formula	space group	method	remark	energy of formation [eV per atom]	measured
SrGe$_{2}$	I4/mmm, #139	LDA	doubtful: it includes the strain energy of another functional's geometry	-0.2	-
Li$_{2}$AsBiO$_{6}$	R3, #146	AM05	-	-1.3	-
Ga$_{2}$NP	Cm, #8	GGA-PBE	doubtful: it includes the strain energy of another functional's geometry	-0.2	-
IrMoO5	Pmma	GGA-PBEsol	-	-1.4	-
Cs2ZrCl3I3	R3m	rSCAN	doubtful: it includes the strain energy of another functional's geometry	-1.9	-
GaHg$_{2}$AgY$_{4}$	R$\bar{3}$m, #166	MACE-MPA-0 (machine-learned potential)	-	-0.5	-
AlCuAg$_{2}$	P3m1, #156	RPBE	-	0.0	-
Zr2VC	P63/mmc	SevenNet-0 (machine-learned potential)	-	-0.2	-
ordered Al$_{1.5}$Ga$_{0.5}$BN$_{3}$	P1, #1	GGA-PBE	doubtful: it includes the strain energy of another functional's geometry	-1.1	-
TaScO$_{2}$Te$_{2}$	P3m1, #156	SevenNet-0 (machine-learned potential)	doubtful: it includes the strain energy of another functional's geometry	-1.6	-
ZnAl2GeO6	I4/m	GGA-PBEsol	-	-1.6	-
CuAl	R$\bar{3}$m, #166	GGA-PBE	-	-0.1	CuAl (C2/m): formation enthalpy = -9.8 kcal/mol (298 K)
AlCaAgAs$_{2}$	Pmmm, #47	r²SCAN	doubtful: it includes the strain energy of another functional's geometry	-0.2	-
MoPAs	Cmc2$_{1}$, #36	r²SCAN	-	-0.4	-
In$_{3}$Cu$_{2}$	C2/m, #12	GGA-PBEsol	-	0.1	-
K2Ni4Zn2O7	P42/mnm	PBE+U	-	-1.3	-
ordered CuGa$_{0.5}$Al$_{0.5}$Te$_{2}$	I$\bar{4}$, #82	PBEsol+D3	-	-0.2	-
ordered MoReS$_{3.5}$Se$_{0.5}$	P3m1, #156	PBE+D3(BJ)	-	-0.7	-
PtCoFe$_{2}$	Cmcm, #63	r²SCAN	doubtful: it includes the strain energy of another functional's geometry	-0.2	-
ZrTaN2	P4/mmm	SevenNet-0 (machine-learned potential)	-	-1.3	-
WMoCuAl5	P4/mmm	GGA-PBE	-	-0.2	-
L10 MnNi	P4/mmm	LDA	doubtful: it includes the strain energy of another functional's geometry	0.2	-
Be$_{3}$HgS$_{2}$Te$_{2}$	P3m1, #156	PET-OMat-S (machine-learned potential)	doubtful: it relaxed to a cell whose proportions differ from the given one's by over 8%	-0.5	-
SnCuAg	I4/mmm, #139	PBE+D3(BJ)	doubtful: it includes the strain energy of another functional's geometry	0.1	-